NbCu3Se3Te [R3m, rhombohedral]; GGA-PBEsol; computed Eg (direct) 1.629 eV
GaInAg2SeTe3 [P1, triclinic], P = 6 GPa; HSE (remark: doubtful: this method may have relaxed the cell to another structure than the given one); computed Eg (direct) 1.412 eV
ZrHfY2N2O4 [C2, monoclinic]; HSE; computed Eg (direct) 4.165 eV
TlTeS [P1], +1.5% biaxial strain in the (001) plane; DD-r2SCANH; computed Eg (direct) 1.651 eV
Rb2Ca2SbBi [P4mm, tetragonal]; HISS+SOC; computed Eg (direct) 1.577 eV; Voigt–Reuss–Hill shear modulus 9.88 GPa; polycrystalline Young's modulus (Hill) 25.08 GPa; stiffness matrix element C11 38.54 GPa; stiffness matrix element C12 3.73 GPa; stiffness matrix element C13 12.42 GPa
Pb3S2Se [C2/c, monoclinic], (001)-plane biaxial strain: -0.8%; HISS+SOC; computed Eg (direct) 0.369 eV; E_strain 0.997 meV atom⁻¹; average of the two in-plane principal stresses (tension taken as positive) -0.721 GPa
SiSe2 [I-42d], +3.6% biaxial strain in the (001) plane; OFR2; computed Eg (direct) 2.690 eV
Al2GaP2Sb [I-4m2, tetragonal]; DD-RSH-CAM; computed Eg (direct) 1.733 eV